Calculated properties

| compound | space group | theory | result |
|---|---|---|---|
| C₆ON₄ | #14 | r2SCAN+D4 | shear elastic modulus 4 GPa; modulus of elasticity 11 GPa |
| ordered ZnSe₀.₂S₀.₈ (100) surface | #119 | r2SCAN | γ_surf 0.51 J/m^2 |